According to DFT (LDA), NaCl-type MgO with 4 Be substituted for Mg per 16 formula units (one quasi-random cell, (111) film clamped to the lattice of NbN, space group P1, pseudocubic axes a ≤ b ≤ c, single domain at 0 K and fixed strain) (remark: not checked against measurements; the rock-salt cell is probably only metastable; the rock-salt cell is far from its ideal form; for one orientation of the dopants; r2SCAN+rVV10 missed a lab check of how strain shifts anatase's soft mode; r2SCAN+rVV10 misses the rise in permittivity seen in real (Be,Mg)O films) has an induced OOP polarization at 1 MV/cm (dielectrically softer sense) of 1.04 μC cm⁻² and an electrostatic energy density stored at 1 MV/cm in the dielectrically softer direction along the film normal of 0.52 J/cm³.